First-principles data

With HSE06 ΔSCF on r2SCAN geometries, we obtain for an In atom (with a share of the trapped electrons; neighbours O at 2.18, 2.23, 2.28 and 2.38 Å; nearest metal Zn at 2.57 Å; 1.72 Å from the defect) at an O vacancy holding one H (charge -1; as H on metal; the missing O was bonded to 3 In and 1 Zn; nearest metals In at 1.7 Å, Zn at 2.0 Å, In at 2.5 Å, In at 2.7 Å and In at 2.8 Å) in low-density a-InGaZnO₄ model with ρ = 5.53 g·cm⁻³ (remark: not checked against measurements; a learned potential made the glass; it may ionize in a larger cell; metals trap two of the electrons, and in HSE06 such forms are almost never as stable as charge +1; without the cell's charged background, about 0.2 eV higher per unit of positive charge) a core-level In 3d binding-energy shift (relative to its element's mean in the defect-free film) of -0.72 eV.